Crystal	System	Method	Remark	Result
clean TiN(100) surface	reaction MoO2(acac)2 → C10H13MoO6* + H* (by C-H scission, with the H going to the surface's N; MoO2(acac)2 = bis(acetylacetonato)dioxomolybdenum), 1.78 nm² cell	RPBE//r²SCAN+rVV10	r2SCAN+rVV10 missed its lab check on barriers; crowded by its periodic images	transition-state energy referenced to the reactants at infinite separation -0.44 eV
dehydrated a-SiO₂ (1.4 free OH nm⁻², strained and exposed Si)	reaction [C6H5N]H* + Hf(NMe2)4 → [C6H5N]Hf(NMe2)3* + HNMe2 (Hf(NMe2)4 = tetrakis(dimethylamido)hafnium) at a full inhibitor layer of aniline (bound by aniline → C6H6N* + H*; 1.4 per nm²), 1.45 nm² cell	rev-vdW-DF2//r²SCAN+rVV10	not checked against measurements; a higher saddle may lie on the way; an unconfirmed saddle; one patch of a glass that a learned potential made; the slab has a lower form	transition-state energy referenced to the reactants at infinite separation -0.20 eV; activation barrier from the adsorbed state 1.43 eV
pristine Ru(0001)	RuO4 adsorbed on a full inhibitor layer of butyltrihydroxysilane (bound by Si(nBu)(OH)3 → SiC4H11O3* + ½ H2; 5.1 per nm²), less one molecule per cell,, 1.57 nm² cell	transition-state theory on optB88-vdW//r²SCAN+rVV10	not checked against measurements; the adsorbed precursor is ionized, so this holds only at about one per cell; the reference layer relaxed to a lower form; with estimated vibrations	Arrhenius Ea for molecular desorption at 250 °C 1.10 eV; 150 °C rate constant for desorption as the intact molecule, as log10(k/s⁻¹) 2.3; 250 °C rate constant for desorption as the intact molecule, as log10(k/s⁻¹) 4.8; 350 °C rate constant for desorption as the intact molecule, as log10(k/s⁻¹) 6.5
pristine Cu(111)	reaction Mn(iPr-amd)2 → Mn(iPr-amd)* + iPr-amd* (Mn(iPr-amd)2 = bis(N,N'-diisopropylacetamidinato)manganese), 1.48 nm² cell	r²SCAN+rVV10	this method missed its lab check on barriers; from a constrained structure, not a true saddle	transition-state energy referenced to the reactants at infinite separation -2.25 eV